crystal  space group  system  functional  result
Au4In3Sn  Pmm2  (010) in-plane biaxial strain of -3%  PET-OMat-S (machine-learned potential)  E_strained − E_unstrained 6.950 meV/atom; average in-plane stress (tensile positive) -1.574 GPa
HfGe4SiN8  R3m  (10-10) in-plane biaxial strain of -0.8%  SevenNet-0 (machine-learned potential)  E_strained − E_unstrained 1.484 meV/atom; average in-plane stress (tensile positive) -2.822 GPa
Ni3Cu3Sn2  Pm  -3% [100] uniaxial strain, lateral dimensions fixed  MACE-MPA-0 (machine-learned potential)  E_strained − E_unstrained 8.078 meV/atom; applied uniaxial stress (σ > 0 for tension) -6.702 GPa
Ge2SeTe  P21/m  +2.4% shear strain between [010] and [100]  r2SCAN+rVV10  E_strained − E_unstrained 2.406 meV/atom; shear stress σs 1.242 GPa
Ti2VMoN4  Cm  (010) in-plane biaxial strain of +3.6%  PET-MAD-S 1.6 (machine-learned potential)  E_strained − E_unstrained 29.38 meV/atom; average in-plane stress (tensile positive) 13.12 GPa
Cu2HgSiSe4  I-4  (001) in-plane biaxial strain of -0.8%  PBE  E_strained − E_unstrained 0.659 meV/atom
NiAl2  P-3m1  -0.8% uniaxial deformation along [0001]  EAM (force field)  E_strained − E_unstrained 0.564 meV/atom; applied uniaxial stress (σ > 0 for tension) -1.702 GPa
CdHg3Te4  P-4m2  sheared by +3% between the [100] and [001] axes  PET-OMat-S (machine-learned potential)  E_strained − E_unstrained 2.143 meV/atom; shear stress σs 0.620 GPa